hexagonal Nb₂NiGa₃ (space group No. 194)
functional: r²SCAN
shear modulus: 109 GPa
Young's modulus: 271 GPa
Poisson ratio: 0.25
density: 8.64 g/cm³
hydrostatic bulk modulus: 178 GPa
universal anisotropy index: 0.02

tetragonal AuScTe₂ (space group No. 113)
functional: r2SCAN+rVV10
shear modulus: 26.3 GPa
Young's modulus: 68.4 GPa
Poisson ratio: 0.30
density: 8.05 g/cm³
hydrostatic bulk modulus: 57.9 GPa
universal anisotropy index: 0.87

hexagonal Ni₃Cu (space group No. 187)
functional: r²SCAN
shear modulus: 85.3 GPa
Young's modulus: 223 GPa
Poisson ratio: 0.31
density: 9.24 g/cm³
hydrostatic bulk modulus: 195 GPa
universal anisotropy index: 0.25

monoclinic Ca₂MnGeO₆ (space group No. 14)
functional: r2SCAN+U
shear modulus: 112 GPa
Young's modulus: 283 GPa
Poisson ratio: 0.26
density: 4.87 g/cm³
hydrostatic bulk modulus: 194 GPa
universal anisotropy index: 0.09

tetragonal ZrCuSi (space group No. 129)
functional: r²SCAN
shear modulus: 97.6 GPa
Young's modulus: 242 GPa
Poisson ratio: 0.24
density: 6.50 g/cm³
hydrostatic bulk modulus: 154 GPa
universal anisotropy index: 0.16

orthorhombic La₃Mg₂Sn (space group No. 65)
functional: r²SCAN
shear modulus: 19.1 GPa
Young's modulus: 49.4 GPa
Poisson ratio: 0.29
density: 5.18 g/cm³
hydrostatic bulk modulus: 39.1 GPa
universal anisotropy index: 3.9

orthorhombic ordered Ta₀.₅Nb₀.₅ (space group No. 65)
functional: r²SCAN
shear modulus: 49.2 GPa
Young's modulus: 136 GPa
Poisson ratio: 0.38
density: 12.6 g/cm³
hydrostatic bulk modulus: 189 GPa
universal anisotropy index: 0.08

Cs4RhO5 (space group I4)
functional: r²SCAN
shear modulus: 12.7 GPa
Young's modulus: 32.8 GPa
Poisson ratio: 0.30
density: 5.17 g/cm³
hydrostatic bulk modulus: 26.8 GPa
universal anisotropy index: 0.78

monoclinic Sr₂CuF₇ (space group No. 15)
functional: r²SCAN
shear modulus: 10.9 GPa
Young's modulus: 29.8 GPa
Poisson ratio: 0.36
density: 4.08 g/cm³
hydrostatic bulk modulus: 33.6 GPa
universal anisotropy index: 6.5

orthorhombic Ir₃Si₄ (space group No. 62)
functional: r²SCAN
shear modulus: 109 GPa
Young's modulus: 279 GPa
Poisson ratio: 0.29
density: 11.3 g/cm³
hydrostatic bulk modulus: 216 GPa
universal anisotropy index: 0.22
observed: density = 11.36 g/cm³ (Rh3Si4 type, powder, X-ray density)

tetragonal Sc₂Mg₂Rh (space group No. 139)
functional: r²SCAN
shear modulus: 31.4 GPa
Young's modulus: 80.9 GPa
Poisson ratio: 0.29
density: 3.90 g/cm³
hydrostatic bulk modulus: 62.5 GPa
universal anisotropy index: 1.3

tetragonal Y₃Ru₂Rh (space group No. 123)
functional: r²SCAN
shear modulus: 49.4 GPa
Young's modulus: 130 GPa
Poisson ratio: 0.32
density: 8.07 g/cm³
hydrostatic bulk modulus: 119 GPa
universal anisotropy index: 0.34